First-principles data

Cs4Cd6OS7 (P1) by r2SCANh => computed energy band gap 2.97 eV
AlGeTe (P63mc) by HSE06 hybrid DFT => computed energy band gap 1.10 eV
Zr3Al2Si (C2/c) by r2SCAN meta-GGA => computed energy band gap 0.00 eV
Be4B6O13 (I-43m) by r2SCANh => computed energy band gap 8.33 eV
Cs2SiSb2 (Ibam) by r2SCANh => computed energy band gap 1.35 eV
pyrochlore In2Ru2O7 by HSE06 hybrid DFT => computed energy band gap 1.59 eV
SbP4 (P2/m) by r2SCAN+rVV10 => computed energy band gap 0.00 eV
Mg4Hf7N12 (C2) by HSE06 hybrid DFT => computed energy band gap 1.37 eV
Y2NH3 (Pn-3m) by HSE06 hybrid DFT => computed energy band gap 0.89 eV
TaNbInC (P6_3/mmc) by r2SCAN meta-GGA => computed energy band gap 0.00 eV
CaMgAlPN4 (P3_1) by DD-r2SCANH => computed energy band gap 5.38 eV
KLa2AuO5 (P4/mbm) by HSE06 hybrid DFT => computed energy band gap 3.69 eV